Computed values

Q: What does GGA-PBEsol give for BaAl2HfO6 in No. 44?
A: The CBM effective mass is 1.26 mₑ.

Task: estimate the GGA-PBEsol result for RhCd2 in No. 123 (-0.8% biaxial strain parallel to (001)).
Answer: volume 20.2 Å3/atom